Simulation summary

Calculations on Ti diffusion along the Σ3 (111)[1-10] symmetric tilt grain boundary in fcc Ir with RPBE (remark: the same calculation in r2SCAN missed its lab check) yield a substitutional titanium energy relative to the most stable titanium state there of 0.00 eV and an energy of the Ti–vacancy pair on the Ir lattice sites above the Ti ground-state configuration there of 1.13 eV.